Within r²SCAN+rVV10, the (100) Cs4O4Pb surface [P21/c] (outermost layer CsO, subsurface Cs) is found to have a displacement of surface oxygen atoms away from the middle of the slab of -0.08 Å and a displacement of surface cesium atoms away from the middle of the slab of 0.14 Å. Within r2SCAN, the (10-10) Al12CaO27Si4 surface [P-3] (outermost layer O, subsurface AlO, O and O) is found to have a surface formation energy of 2.34 J/m2.